Relaxed structures from a DFT study of Nb on W's site beside O on Se's site in free-standing monolayer 2H-WSe2

They can include metastable forms and reference structures, such as a clean host or a free molecule. Learned potentials proposed many of the starting structures, and made any amorphous part.

A slab (NbOSe71W35, charge -2, net moment 1 μB), relaxed in r2SCAN+rVV10:
108
Lattice="19.7951 0 0 -9.8975 17.143 0 0 0 19" pbc="T T F"
Se -0.001 1.939 7.683
Se 3.294 1.917 7.922
Se 16.501 1.917 7.925
Se -1.665 4.77 7.913
Se 1.664 4.77 7.912
Se 0 7.632 7.949
Se -8.234 16.167 7.906
Se 8.233 16.167 7.907
Se 6.594 1.909 7.97
Se 9.898 1.909 7.989
Se 13.202 1.909 7.973
Se 4.955 4.766 7.965
Se 8.251 4.764 7.988
Se 11.546 4.764 7.99
Se 14.84 4.766 7.967
Se -3.303 7.62 7.968
Se 3.303 7.621 7.966
Se 6.6 7.622 7.989
Se 9.898 7.619 7.992
Se 13.196 7.621 7.99
Se -4.949 10.474 7.984
Se -1.65 10.48 7.976
Se 1.65 10.48 7.976
Se 4.95 10.475 7.984
Se 8.247 10.476 7.991
Se 11.548 10.475 7.991
Se -6.598 13.328 7.971
Se -3.299 13.333 7.979
Se 0.001 13.335 7.977
Se 3.3 13.334 7.98
Se 6.598 13.328 7.971
Se 9.897 13.328 7.973
Se -4.939 16.187 7.952
Se -1.647 16.193 7.977
Se 1.648 16.193 7.978
Se 4.939 16.188 7.954
Nb 0 0.12 9.528
W -1.545 2.823 9.506
W 1.546 2.824 9.504
W 3.288 0.005 9.585
W 6.591 0.003 9.629
W 13.204 0.003 9.631
W 16.507 0.005 9.587
W 4.924 2.859 9.615
W 8.235 2.857 9.645
W 11.561 2.857 9.646
W 14.871 2.86 9.618
W -3.289 5.704 9.616
W 0 5.699 9.577
W 3.289 5.704 9.614
W 6.592 5.71 9.643
W 13.203 5.71 9.645
W -4.939 8.567 9.645
W -1.649 8.565 9.627
W 1.65 8.565 9.626
W 4.94 8.568 9.644
W -6.593 11.435 9.646
W -3.299 11.426 9.642
W 0 11.43 9.639
W 3.299 11.426 9.642
W 6.593 11.435 9.646
W 9.898 11.434 9.646
W -8.249 14.294 9.621
W -4.956 14.293 9.63
W -1.647 14.288 9.639
W 1.648 14.288 9.64
W 4.956 14.293 9.632
W 8.249 14.294 9.621
W 0 17.141 9.643
W 9.898 5.716 9.654
W 8.25 8.571 9.653
W 11.546 8.571 9.654
O 0 1.963 10.537
Se 3.189 1.916 11.225
Se 16.607 1.916 11.228
Se -1.606 4.686 11.234
Se 1.608 4.685 11.233
Se 6.562 1.906 11.292
Se 9.897 1.905 11.302
Se 13.232 1.906 11.294
Se 4.923 4.749 11.287
Se 14.872 4.749 11.29
Se 8.24 4.758 11.309
Se 11.554 4.759 11.31
Se -3.282 7.596 11.294
Se 0.001 7.582 11.27
Se 3.283 7.596 11.292
Se 6.589 7.616 11.307
Se 9.897 7.619 11.317
Se 13.206 7.616 11.309
Se -4.945 10.475 11.307
Se -1.646 10.467 11.297
Se 1.646 10.466 11.297
Se 4.945 10.475 11.306
Se 8.246 10.485 11.309
Se 11.549 10.485 11.309
Se -3.307 13.341 11.297
Se 0 13.334 11.303
Se 3.307 13.341 11.297
Se -6.607 13.354 11.297
Se 6.607 13.353 11.298
Se 9.898 13.358 11.29
Se -8.271 16.246 11.264
Se -4.976 16.21 11.277
Se -1.659 16.196 11.299
Se 1.659 16.196 11.3
Se 4.976 16.21 11.279
Se 8.272 16.245 11.265

A slab (NbOSe71W35, charge +1, net moment 2 μB), relaxed in HSE06:
108
Lattice="19.7233 0 0 -9.8616 17.0809 0 0 0 19" pbc="T T F"
Se 0 1.941 7.689
Se 3.285 1.912 7.916
Se 16.438 1.912 7.916
Se -1.662 4.76 7.901
Se 1.663 4.76 7.901
Se 0 7.608 7.934
Se -8.202 16.11 7.944
Se 8.202 16.111 7.945
Se 6.575 1.904 7.97
Se 9.862 1.902 7.983
Se 13.149 1.905 7.971
Se 4.941 4.748 7.958
Se 8.219 4.747 7.982
Se 11.505 4.747 7.982
Se 14.782 4.747 7.958
Se -3.29 7.596 7.957
Se 3.29 7.596 7.957
Se 6.579 7.592 7.977
Se 9.862 7.589 7.99
Se 13.144 7.593 7.977
Se -4.931 10.432 7.979
Se -1.646 10.446 7.964
Se 1.647 10.446 7.964
Se 4.93 10.432 7.979
Se 8.217 10.436 7.983
Se 11.507 10.436 7.983
Se -6.555 13.268 7.955
Se -3.281 13.288 7.975
Se 0 13.287 7.972
Se 3.281 13.289 7.975
Se 6.555 13.268 7.955
Se 9.862 13.286 7.987
Se -4.918 16.13 7.954
Se -1.641 16.138 7.972
Se 1.641 16.137 7.972
Se 4.918 16.13 7.955
W -1.556 2.827 9.5
W 1.555 2.826 9.5
W 3.29 0.019 9.592
W 6.57 0.003 9.629
W 9.862 0 9.64
W 13.152 0.004 9.629
W 16.433 0.018 9.593
Nb 0.001 0.18 9.563
W 4.904 2.849 9.613
W 14.821 2.849 9.613
W 8.213 2.851 9.642
W 11.51 2.85 9.642
W -3.281 5.685 9.605
W 0 5.685 9.565
W 3.282 5.686 9.605
W 6.569 5.695 9.638
W 9.862 5.688 9.649
W 13.155 5.695 9.638
W -1.639 8.539 9.616
W 1.639 8.538 9.616
W 4.926 8.528 9.636
W 8.215 8.542 9.648
W 11.509 8.541 9.648
W 14.797 8.528 9.636
W -6.572 11.391 9.641
W -3.285 11.388 9.635
W 0 11.383 9.631
W 3.285 11.388 9.635
W 6.572 11.391 9.641
W 9.862 11.384 9.644
W -8.172 14.213 9.627
W -4.936 14.236 9.63
W -1.639 14.241 9.636
W 1.638 14.241 9.636
W 4.936 14.236 9.63
W 8.172 14.214 9.627
O -0.001 1.966 10.534
Se 3.179 1.921 11.234
Se 16.545 1.921 11.234
Se -1.603 4.682 11.224
Se 1.603 4.682 11.224
Se 6.544 1.904 11.289
Se 9.861 1.899 11.303
Se 13.18 1.904 11.289
Se 4.906 4.736 11.283
Se 8.208 4.744 11.307
Se 11.516 4.744 11.307
Se 14.817 4.736 11.283
Se -3.267 7.571 11.283
Se 0 7.558 11.261
Se 3.267 7.571 11.283
Se 6.567 7.587 11.306
Se 9.862 7.589 11.309
Se 13.157 7.588 11.307
Se -4.924 10.429 11.297
Se -1.641 10.428 11.291
Se 1.641 10.428 11.291
Se 4.923 10.429 11.297
Se 8.214 10.442 11.308
Se 11.509 10.442 11.308
Se -6.558 13.285 11.311
Se -3.286 13.291 11.294
Se 0 13.282 11.297
Se 3.286 13.292 11.294
Se 6.558 13.285 11.311
Se 9.862 13.306 11.279
Se -4.948 16.15 11.28
Se -1.651 16.139 11.3
Se 1.651 16.138 11.3
Se 4.948 16.15 11.28
Se -8.224 16.166 11.251
Se 8.224 16.167 11.251

A slab (NbOSe71W35, charge +1), relaxed in rev-vdW-DF2:
108
Lattice="19.8263 0 0 -9.9132 17.1701 0 0 0 19" pbc="T T F"
Se 0 1.944 7.667
Se 3.309 1.92 7.897
Se 16.517 1.92 7.898
Se -1.666 4.78 7.888
Se 1.666 4.78 7.888
Se 4.966 4.779 7.939
Se 14.86 4.779 7.939
Se -3.31 7.633 7.942
Se 3.31 7.633 7.942
Se 0 7.652 7.919
Se -1.651 10.498 7.948
Se 1.651 10.498 7.948
Se -6.594 13.339 7.937
Se 6.594 13.339 7.937
Se -8.251 16.194 7.914
Se -4.943 16.218 7.935
Se 4.943 16.219 7.936
Se 8.251 16.194 7.914
Se 6.605 1.912 7.952
Se 9.913 1.916 7.965
Se 13.221 1.912 7.953
Se 8.266 4.77 7.965
Se 11.561 4.77 7.965
Se 6.609 7.63 7.962
Se 9.913 7.633 7.973
Se 13.218 7.63 7.962
Se -4.957 10.493 7.964
Se 4.957 10.493 7.964
Se 8.264 10.489 7.967
Se 11.562 10.489 7.967
Se -3.304 13.355 7.956
Se 0 13.361 7.956
Se 3.304 13.355 7.956
Se 9.913 13.363 7.963
Se -1.644 16.218 7.952
Se 1.644 16.218 7.952
W -1.564 2.827 9.501
W 1.564 2.827 9.5
W 3.294 0.012 9.589
W 6.614 -0.001 9.63
W 9.913 0.004 9.642
W 13.212 -0.001 9.63
W 16.532 0.012 9.589
Nb 0 0.169 9.555
W 4.931 2.875 9.615
W 8.25 2.862 9.644
W 11.576 2.862 9.645
W 14.895 2.875 9.615
W -3.292 5.71 9.609
W 0 5.722 9.573
W 3.292 5.71 9.608
W 6.607 5.72 9.641
W 13.219 5.72 9.642
W -4.951 8.58 9.641
W -1.651 8.58 9.62
W 1.651 8.58 9.62
W 4.951 8.58 9.64
W -3.296 11.445 9.638
W 0 11.449 9.634
W 3.296 11.445 9.638
W 6.615 11.452 9.644
W 9.913 11.458 9.646
W 13.211 11.452 9.644
W -8.221 14.298 9.625
W -4.966 14.316 9.63
W -1.654 14.314 9.637
W 1.654 14.314 9.638
W 4.966 14.316 9.63
W 8.221 14.298 9.625
W 9.913 5.724 9.652
W 8.253 8.583 9.651
W 11.573 8.583 9.651
O 0 1.983 10.556
Se -1.606 4.697 11.246
Se 1.606 4.697 11.246
Se 3.201 1.927 11.25
Se 6.573 1.911 11.31
Se 9.913 1.912 11.324
Se 13.253 1.911 11.31
Se 16.625 1.927 11.251
Se 4.932 4.765 11.307
Se 8.254 4.766 11.33
Se 11.572 4.766 11.33
Se 14.895 4.765 11.308
Se -3.288 7.608 11.307
Se 0 7.603 11.288
Se 3.288 7.608 11.306
Se 6.596 7.624 11.329
Se 9.913 7.633 11.333
Se 13.23 7.625 11.33
Se -4.951 10.492 11.32
Se -1.646 10.481 11.315
Se 1.646 10.481 11.315
Se 4.951 10.492 11.319
Se 8.262 10.496 11.329
Se 11.564 10.496 11.33
Se -6.599 13.361 11.33
Se -3.311 13.36 11.315
Se 0 13.357 11.318
Se 3.311 13.36 11.315
Se 6.599 13.361 11.331
Se 9.913 13.388 11.302
Se -4.976 16.24 11.296
Se -1.655 16.22 11.322
Se 1.655 16.22 11.323
Se 4.976 16.24 11.296
Se -8.278 16.26 11.276
Se 8.279 16.26 11.276

A slab (NbOSe71W35, net moment 1 μB), relaxed in rev-vdW-DF2:
108
Lattice="19.8263 0 0 -9.9132 17.1701 0 0 0 19" pbc="T T F"
Se 0 1.944 7.665
Se 3.305 1.92 7.899
Se 16.521 1.92 7.9
Se -1.668 4.78 7.888
Se 1.668 4.781 7.887
Se 4.966 4.777 7.942
Se 14.86 4.777 7.943
Se -3.31 7.635 7.945
Se 3.31 7.635 7.945
Se 0 7.65 7.921
Se -6.598 13.342 7.945
Se 6.598 13.342 7.945
Se -8.249 16.193 7.906
Se -4.943 16.215 7.936
Se 4.943 16.215 7.937
Se 8.248 16.193 7.906
Se 6.607 1.912 7.955
Se 9.913 1.914 7.97
Se 13.22 1.912 7.956
Se 8.264 4.771 7.969
Se 11.562 4.77 7.97
Se 6.61 7.632 7.967
Se 9.913 7.632 7.977
Se 13.216 7.631 7.967
Se -4.957 10.492 7.967
Se -1.652 10.499 7.953
Se 1.652 10.499 7.953
Se 4.957 10.492 7.966
Se 8.262 10.489 7.971
Se 11.564 10.49 7.971
Se -3.302 13.355 7.96
Se 0 13.359 7.961
Se 3.303 13.355 7.961
Se 9.913 13.356 7.961
Se -1.646 16.218 7.957
Se 1.646 16.218 7.958
Nb 0 0.152 9.542
W -1.559 2.83 9.501
W 1.558 2.83 9.5
W 3.296 0.01 9.586
W 6.609 0 9.631
W 9.913 0.002 9.645
W 13.217 0 9.632
W 16.53 0.01 9.588
W 4.93 2.869 9.615
W 8.252 2.862 9.647
W 11.575 2.862 9.648
W 14.896 2.87 9.616
W -3.294 5.712 9.61
W 0 5.718 9.57
W 3.294 5.712 9.609
W 6.605 5.721 9.643
W 13.222 5.721 9.644
W -4.951 8.58 9.643
W -1.65 8.58 9.622
W 1.65 8.58 9.622
W 4.951 8.58 9.643
W -3.299 11.446 9.641
W 0 11.447 9.637
W 3.299 11.446 9.641
W -6.61 11.452 9.646
W 6.61 11.452 9.646
W 9.913 11.453 9.648
W -8.236 14.303 9.624
W -4.963 14.315 9.632
W -1.653 14.313 9.641
W 1.653 14.313 9.642
W 4.963 14.315 9.632
W 8.236 14.304 9.624
W 9.913 5.722 9.655
W 8.256 8.584 9.655
W 11.571 8.585 9.655
O 0 1.976 10.549
Se 3.197 1.925 11.247
Se 16.63 1.925 11.248
Se -1.607 4.697 11.245
Se 1.607 4.697 11.245
Se 6.573 1.911 11.311
Se 9.913 1.91 11.326
Se 13.254 1.911 11.311
Se 4.93 4.761 11.306
Se 8.252 4.766 11.331
Se 11.574 4.766 11.331
Se 14.896 4.762 11.307
Se -3.286 7.608 11.307
Se 0 7.598 11.287
Se 3.286 7.607 11.307
Se 6.597 7.625 11.33
Se 9.913 7.632 11.335
Se 13.229 7.626 11.331
Se -4.951 10.491 11.323
Se -1.648 10.481 11.316
Se 1.648 10.481 11.316
Se 4.951 10.491 11.323
Se 8.26 10.498 11.331
Se 11.566 10.499 11.331
Se -6.606 13.366 11.326
Se -3.311 13.361 11.318
Se 0 13.355 11.321
Se 3.31 13.361 11.318
Se 6.606 13.366 11.326
Se 9.913 13.384 11.304
Se -4.981 16.239 11.297
Se -1.659 16.221 11.323
Se 1.658 16.221 11.323
Se 4.98 16.238 11.298
Se -8.281 16.264 11.274
Se 8.281 16.264 11.275

A slab (NbOSe71W35, charge -1), relaxed in rev-vdW-DF2:
108
Lattice="19.8263 0 0 -9.9132 17.1701 0 0 0 19" pbc="T T F"
Se 0.002 1.941 7.67
Se 3.299 1.92 7.906
Se 13.221 1.912 7.949
Se 16.53 1.919 7.901
Se -1.666 4.777 7.89
Se 1.668 4.778 7.893
Se 4.962 4.774 7.946
Se 14.864 4.774 7.941
Se -3.307 7.634 7.945
Se 0 7.645 7.924
Se 3.308 7.633 7.947
Se 6.608 13.349 7.949
Se 9.914 13.349 7.948
Se -8.246 16.194 7.888
Se -4.946 16.213 7.933
Se 4.946 16.212 7.929
Se 8.249 16.194 7.886
Se 6.605 1.912 7.954
Se 9.912 1.912 7.965
Se 8.261 4.771 7.969
Se 11.564 4.771 7.966
Se 6.61 7.633 7.967
Se 9.913 7.632 7.973
Se 13.216 7.633 7.965
Se -4.957 10.492 7.961
Se -1.654 10.497 7.953
Se 1.653 10.497 7.953
Se 4.957 10.491 7.962
Se 8.26 10.491 7.967
Se 11.566 10.492 7.967
Se -6.607 13.349 7.951
Se -3.303 13.354 7.956
Se 0 13.356 7.956
Se 3.303 13.353 7.954
Se -1.65 16.218 7.957
Se 1.648 16.217 7.955
Nb 0.001 0.118 9.527
W -1.548 2.83 9.505
W 1.55 2.83 9.508
W 3.295 0.004 9.585
W 6.602 0.001 9.629
W 9.913 0 9.64
W 13.224 0.001 9.625
W 16.532 0.004 9.58
W 4.93 2.865 9.617
W 8.252 2.86 9.644
W 11.574 2.86 9.641
W 14.897 2.865 9.611
W -3.294 5.712 9.61
W 0 5.713 9.573
W 3.294 5.713 9.614
W 6.602 5.722 9.643
W 13.224 5.721 9.639
W -4.949 8.581 9.639
W -1.648 8.579 9.622
W 1.648 8.579 9.623
W 4.949 8.582 9.641
W 11.567 8.586 9.65
W -6.605 11.45 9.642
W -3.303 11.446 9.638
W 0 11.446 9.635
W 3.303 11.447 9.638
W 6.605 11.45 9.641
W 9.913 11.452 9.642
W -8.264 14.317 9.617
W -4.959 14.315 9.628
W -1.653 14.309 9.637
W 1.653 14.31 9.636
W 4.96 14.315 9.625
W 8.264 14.317 9.615
W 9.913 5.722 9.651
W 8.259 8.586 9.651
O 0 1.966 10.547
Se 3.195 1.918 11.245
Se 16.631 1.917 11.241
Se -1.61 4.696 11.248
Se 6.574 1.909 11.309
Se 9.914 1.908 11.32
Se 13.254 1.908 11.305
Se 1.609 4.697 11.25
Se 4.931 4.759 11.306
Se 8.253 4.766 11.326
Se 11.575 4.765 11.324
Se 14.896 4.757 11.302
Se -3.287 7.608 11.305
Se -0.001 7.597 11.287
Se 3.287 7.609 11.307
Se 6.599 7.628 11.325
Se 9.914 7.632 11.33
Se 13.227 7.627 11.323
Se -4.952 10.492 11.321
Se -1.65 10.482 11.312
Se 1.649 10.483 11.312
Se 4.952 10.493 11.321
Se 8.26 10.502 11.325
Se 11.567 10.502 11.325
Se -6.618 13.374 11.31
Se -3.311 13.36 11.315
Se 0.001 13.354 11.316
Se 3.312 13.361 11.313
Se 6.618 13.375 11.308
Se 9.913 13.38 11.305
Se -4.984 16.235 11.295
Se -1.66 16.22 11.315
Se 1.662 16.22 11.313
Se 4.984 16.235 11.291
Se -8.285 16.27 11.279
Se 8.285 16.27 11.276
